Formula & Symmetry & Method & Remark & Result \\
\hline
Sr-Au-Zn-Al compound SrAu2ZnAl & I-4m2 & r²SCAN & - & small-sphere absorption in water over the 400–700 nm range 21 μm²/μm³; small-sphere absorption in water over the 700–1350 nm range 4.2 μm²/μm³ \\
Nb4Mo3Cr & P4/mmm & r²SCAN & - & unscreened plasma frequency 6.37 eV; RMS Fermi velocity 5.91 ×10⁵ m/s; ρ0 × λ 8.07 ×10⁻¹⁶ Ω m²; smallest intraband plasma frequency 5.13 eV; largest principal plasma frequency 6.91 eV; product of resistivity and electron mean free path along the most favourable axis 6.85 ×10⁻¹⁶ Ω m² \\
Gd3ONSe2 & C2/m & r²SCAN & - & nearest-neighbour Gd–N distance 2.18 angstrom; nearest-neighbour Gd–O distance 2.30 angstrom; nearest-neighbour Gd–Se distance 2.87 angstrom \\
Ca-Ta-V-Ir compound CaTaVIr2 & I-4m2 & r²SCAN & - & Vzz(Ca) 1.42 ×10²¹ V/m²; EFG asymmetry (Ca) 0.00; Ca quadrupolar coupling magnitude 1.40 MHz; highest nuclear quadrupole resonance frequency of calcium 0.299 MHz; Vzz(Ta) 25.3 ×10²¹ V/m²; EFG asymmetry (Ta) 0.00 \\
Pt9GaAl2 & P4/mmm & r²SCAN & - & Al 3p orbital occupancy per atom 2.1; mean energy of the filled aluminum 3p states measured from the Fermi level -5.04 eV \\
cesium indium fluoride (CsIn3F10) & Pmma & r²SCAN & - & valence-band separation Ev1 − Ev2 0.00 eV \\
Ca3Sb2 & Pnma & r2SCAN+rVV10 & - & volume 32 Å³/atom \\
Pt-Mn-Al compound Pt2MnAl & P4/mmm & r²SCAN & - & nearest-neighbour Pt–Al distance 2.69 angstrom; nearest-neighbour Pt–Mn distance 2.69 angstrom \\
Ag3BrCl3 & P21/m & r2SCAN+rVV10 & - & unscreened plasma frequency 2.10 eV; RMS Fermi velocity 2.45 ×10⁵ m/s; ρ0 × λ 32.2 ×10⁻¹⁶ Ω m²; smallest intraband plasma frequency 0.76 eV; largest principal plasma frequency 3.39 eV; product of resistivity and electron mean free path along the most favourable axis 12.9 ×10⁻¹⁶ Ω m² \\
Ti-Pd-In compound TiPd12In3 & P4/mmm & r²SCAN & - & volume 16 Å³/atom \\
Mg-Zr-Pd compound MgZrPd6 & P4/mmm & r²SCAN & - & unscreened plasma frequency 4.37 eV; RMS Fermi velocity 4.22 ×10⁵ m/s; ρ0 × λ 12.5 ×10⁻¹⁶ Ω m²; smallest intraband plasma frequency 3.60 eV; largest principal plasma frequency 4.71 eV; product of resistivity and electron mean free path along the most favourable axis 11.5 ×10⁻¹⁶ Ω m² \\
C14H16CuN2O6 & P21/c & r2SCAN+rVV10 & - & heat of formation -0.4 eV atom⁻¹ \\
NaTlB2Br8 & R-3 & r2SCAN+rVV10 & - & nearest-neighbour B–Br distance 2.01 angstrom; nearest-neighbour Na–Br distance 2.98 angstrom; nearest-neighbour Tl–Br distance 3.55 angstrom \\
rubidium calcium tin bromide (Rb3CaSn2Br9) & P-3m1 & r2SCAN with spin–orbit coupling & - & spin-orbit-induced spin splitting in the valence band 0.00 meV; valence-band spin-splitting coefficient α 0.00 eV Å; conduction-band spin-orbit splitting ΔSO 0.42 eV; SOC-induced conduction-band spin splitting 0.00 meV; coefficient α of the linear-in-k spin splitting in the conduction band 0.00 eV Å \\
calcium yttrium scandium selenide (CaY2ScSe4) & P2/m & r²SCAN & - & C11 131 GPa; C12 38.4 GPa; C13 56.1 GPa; C22 128 GPa; C23 58.4 GPa; C33 110 GPa \\
YPt2GaAl & I-4m2 & r²SCAN & - & volume 18 Å³/atom \\
thallium protactinium uranium oxide (Tl4PaU3O12) & Im-3m & r2SCAN+U & - & maximum integrated spin magnetization within an atomic sphere 0.93 μ_B \\
lithium calcium cerium telluride (Li2CaCeTe4) & P2/m & r2SCAN+rVV10 & - & E_hull 91 meV atom⁻¹; cohesive energy of the solid 3.88 eV atom⁻¹; calculated density 5.01 g/cm3; formation energy per atom including spin-orbit coupling -1.402 eV atom⁻¹ \\
Mg-Pd-Ga compound MgPd12Ga3 & P4/mmm & r²SCAN & - & color coordinate L* 84; a* coordinate in CIELAB color space -3; color parameter b* 1; colour coordinate C* (CIELAB) 3 \\
ZnAl2Se2S2 & C2 & r²SCAN & - & bulk modulus B 48 GPa \\
Mn2NiPt9 & P4/mmm & r²SCAN & - & heat of formation -0.4 eV atom⁻¹ \\
Ba-Mg compound Ba5Mg3 & P4/mmm & r²SCAN & metallic, and in good metals electrons carry most of the heat & K/μ 1.42; P-wave velocity VP 2.76 km s⁻¹; shear-wave speed cs 1.66 km s⁻¹; mean sound velocity vm 1.84 km s⁻¹; Debye temperature TD 150 K; lower limit of lattice thermal conductivity 0.25 W m⁻¹ K⁻¹ \\
Sc3RhS6 & R-3 & r²SCAN & - & E_hull 94 meV atom⁻¹; cohesive energy of the solid 5.24 eV atom⁻¹; calculated density 3.61 g/cm3 \\
Ba2Cu2RhF12 & P-1 & r²SCAN & - & bulk modulus B 64 GPa \\
wesselsite (SrCuSi4O10) & - & r²SCAN & - & K/μ 2.61; P-wave velocity VP 6.82 km s⁻¹; shear-wave speed cs 3.43 km s⁻¹; mean sound velocity vm 3.85 km s⁻¹; Debye temperature TD 484 K; lower limit of lattice thermal conductivity 1.4 W m⁻¹ K⁻¹ \\
Ba-La-Zn compound BaLa2Zn & P4/mmm & r²SCAN & - & nearest-neighbour La–Zn distance 3.19 angstrom; shortest Ba–Ba distance 3.90 angstrom \\
KAcSiS4 & P21/m & r2SCAN+rVV10 & - & S 3p orbital occupancy per atom 4.7; occupied S 3p band centre relative to the VBM -1.80 eV \\
Ba2PdPt4As3 & P-4m2 & r²SCAN & - & average Ba Bader charge 1.32 e; average Pd Bader charge -0.17 e; average Pt Bader charge -0.59 e; average As Bader charge -0.03 e \\
hexagonal RbMnCl3 & P63/mmc & r2SCAN with spin–orbit coupling & - & magnetic anisotropy constant K -0.054 MJ/m³; magnetocrystalline anisotropy energy -0.044 meV per magnetic atom \\
C24H22Na2O12P4 & P-1 & r2SCAN+rVV10 shifted to the HSE06 gap & - & principal refractive index at 589 nm (15° from b) 1.65; principal refractive index at 589 nm (10° from a) 1.82; n(589 nm) at 20° from c 2.14 \\
Mg-In compound MgIn & C2/m & r²SCAN & - & DOS(EF) 0.37 per eV per atom \\
niobium vanadium carbide (NbV3C2) & Imma & r²SCAN & - & interband imaginary permittivity ε″ at 0.5 eV 64; interband imaginary permittivity ε″ at 0.75 eV 39; interband imaginary permittivity ε″ at 1 eV 35; interband imaginary permittivity ε″ at 1.25 eV 31; interband imaginary permittivity ε″ at 1.5 eV 27; interband imaginary permittivity ε″ at 2 eV 22 \\